Simulation summary

## Sn4PbSe5 (I4/mmm), biaxial ε_∥ = -1.6%, (001) plane
PBEsol results
volume: 25.9 A^3/atom

## PdCrO2 (C2/m)
PBE results
volume: 11.4 A^3/atom